First-principles data

crystal  symmetry  system  theory  remark  result
monoclinic Rb2Al2BiAsH2  No. 6  SL with (m, n) = (3, 3)  r2SCAN+D4  doubtful: it includes the strain energy of another functional's geometry  formation energy -0.43 eV per atom
Ti2PSe2  -  ultrathin sheet, parallel-stacked bilayer, Se on top of Se  TM  -  calculated band gap 0.00 eV